Simulation summary

Q: What does r²SCAN molecular dynamics give for the recoil ejection of In from the surface of bare a-InGaZnO₄ modified by 2:1 F-for-O replacement (7.7/nm²) (kick along the outward normal to the In atom, which has 2 In-O and 4 In-F bonds to the surface and lies 1.78 Å below the highest atom, 1.16 nm² cell at 0 K, one trajectory after a recoil of 8.822 eV, the departing fragment being the kicked atoms with any ligands that hung on them, less any that have broken away) (remark: may be off, as the trajectory didn't conserve energy well; a learned potential made the glass)?
A: The magnetization inside the outgoing fragment's atomic spheres at 14.87 fs is 0.00 Bohr magnetons, the magnetization inside the outgoing fragment's atomic spheres at 31.3 fs is 0.00 Bohr magnetons, the magnetization inside the outgoing fragment's atomic spheres at 49.3 fs is 0.00 Bohr magnetons, the magnetization inside the outgoing fragment's atomic spheres at 70.3 fs is 0.00 Bohr magnetons, the magnetization inside the outgoing fragment's atomic spheres at 106.3 fs is 0.00 Bohr magnetons and the magnetization inside the outgoing fragment's atomic spheres at 166.31 fs is 0.00 Bohr magnetons.

Q: What does r²SCAN molecular dynamics give for the recoil ejection of SiI from the surface of slab of Si(100)-(2×1) with each dimer atom capped by one H and 1.7 caps per nm² subsequently exchanged for I (kick along the outward normal to the group SiI as a whole, which has 3 Si-Si bonds to the surface and whose Si lies 2.28 Å below the highest atom, 1.18 nm² cell at 0 K, one trajectory after a recoil of 31.24 eV, the departing fragment being the kicked atoms with any ligands that hung on them, less any that have broken away)?
A: The magnetization inside the outgoing fragment's atomic spheres at 8.52 fs is 0.00 Bohr magnetons, the magnetization inside the outgoing fragment's atomic spheres at 17.23 fs is 0.00 Bohr magnetons, the magnetization inside the outgoing fragment's atomic spheres at 26.05 fs is 0.00 Bohr magnetons, the magnetization inside the outgoing fragment's atomic spheres at 34.98 fs is 0.00 Bohr magnetons, the magnetization inside the outgoing fragment's atomic spheres at 44.05 fs is 0.00 Bohr magnetons and the magnetization inside the outgoing fragment's atomic spheres at 53.26 fs is 0.00 Bohr magnetons.

Task: estimate the r²SCAN molecular dynamics result for the recoil ejection of AlCl2 from the surface of surface obtained by adding 7.3 Cl atoms per nm² to bare Al(111) (6.847 eV recoil of AlCl₂ as a whole along the outward surface normal, 2 Al-Cl bonds to the surface, Al 2.07 Å below the highest atom, 0.83 nm² cell, 0 K, single trajectory, departing fragment = kicked atoms plus any ligands still attached, minus any atoms that broke away) (remark: the fragment may still share charge with the slab where its flight was stopped).
Answer: magnetization inside the outgoing fragment's atomic spheres at 14.95 fs 0.00 Bohr magnetons, magnetization inside the outgoing fragment's atomic spheres at 29.46 fs 0.00 Bohr magnetons, magnetization inside the outgoing fragment's atomic spheres at 48.85 fs 0.00 Bohr magnetons, magnetization inside the outgoing fragment's atomic spheres at 71.98 fs 0.00 Bohr magnetons and magnetization inside the outgoing fragment's atomic spheres at 113.08 fs 0.00 Bohr magnetons

Q: What does r²SCAN molecular dynamics give for the recoil ejection of HfF5 from the surface of rearranged form of amorphous HfO2 with F, then modified (added HF: 1.7 per nm²) (kick along the outward normal to the group HfF5 as a whole with ligands that it shared with its neighbours, which has 1 Hf-O and 4 F-Hf bonds to the surface and whose Hf lies 1.84 Å below the highest atom, 1.19 nm² cell at 0 K, one trajectory after a recoil of 10.25 eV, the departing fragment being the kicked atoms with any ligands that hung on them, less any that have broken away) (remark: may be off, as the trajectory didn't conserve energy well; a learned potential made the glass)?
A: The magnetization inside the outgoing fragment's atomic spheres at 20.8 fs is 0.00 Bohr magnetons, the magnetization inside the outgoing fragment's atomic spheres at 43.3 fs is 0.00 Bohr magnetons, the magnetization inside the outgoing fragment's atomic spheres at 71.8 fs is 0.00 Bohr magnetons, the magnetization inside the outgoing fragment's atomic spheres at 103.3 fs is 0.00 Bohr magnetons, the magnetization inside the outgoing fragment's atomic spheres at 140.8 fs is 0.00 Bohr magnetons and the magnetization inside the outgoing fragment's atomic spheres at 184.3 fs is 0.00 Bohr magnetons.

Q: What does r²SCAN molecular dynamics give for the recoil ejection of SiO2 from the surface of Si0.5Ge0.5(100)-(2×1), with one H on each dimer atom, then modified (added O: 3.3 per nm²) (kick along the outward normal to the group SiO2 as a whole with ligands that it shared with its neighbours, which has 1 Si-Ge, 1 Si-O and 2 O-Si bonds to the surface and whose Si lies 2.69 Å below the highest atom, 1.22 nm² cell at 0 K, one trajectory after a recoil of 16.15 eV, the departing fragment being the kicked atoms with any ligands that hung on them, less any that have broken away)?
A: The magnetization inside the outgoing fragment's atomic spheres at 7.64 fs is 0.00 Bohr magnetons, the magnetization inside the outgoing fragment's atomic spheres at 16.3 fs is 0.00 Bohr magnetons, the magnetization inside the outgoing fragment's atomic spheres at 25.28 fs is 0.00 Bohr magnetons, the magnetization inside the outgoing fragment's atomic spheres at 37.28 fs is 0.00 Bohr magnetons, the magnetization inside the outgoing fragment's atomic spheres at 50.78 fs is 0.00 Bohr magnetons and the magnetization inside the outgoing fragment's atomic spheres at 65.63 fs is 0.00 Bohr magnetons.